Computed values

Ca2La4In2SO in I4/mmm, no. 139 by HSE06 (remark: doubtful: the cell and its end members may not have kept one structure) → energy of mixing from CaLa2InO and CaLa2InS in the P4/mmm structure -3.493 meV/atom